Calculated properties

r²SCAN+rVV10 gives triclinic C₁₄H₂₀N₂S₂ [P1̄, #2] a distance to the next valence band of 0.00 eV.
r²SCAN+rVV10 gives Ca4SbNSe [Cmcm] a distance to the next valence band of 0.01 eV.
r2SCAN gives orthorhombic NS₃Sm₃ [Pnma, #62] a distance to the next valence band of 0.00 eV.
r²SCAN+rVV10 gives triclinic C₅H₆N₂O₂S [P1̄, #2] a distance to the next valence band of 0.02 eV.